Calculated properties

crystal  case  theory  remark  minimum Ge–Ge bond length [Å]  longest Ge–Ge bond length [Å]  minimum substrate–adsorbate bond length d(Ge–O) [Å]  d_max(Ge–O) to the adsorbate [Å]
bare Ge(100) p(2×2) surface with tilted dimers  surface Ge atom (bonded to 2 Ge, and to 2 O of the adsorbate; 0.7 Å below the adsorbate-free surface's top heavy atom; one of 2 alike) beside reacted O2 (split into 2 × O (on Ge)), coverage 0.78 per nm²  r2SCAN+rVV10  other products may be lower  2.46  2.57  1.81  1.97